DFT results

Ti2Ni12AlGa [I4/mmm] by AM05 (remark: doubtful: it includes the strain energy of another functional's geometry) -> E_mix (ref. TiNi₆Ga and TiNi₆Al, both P4/mmm) 0.750 meV per atom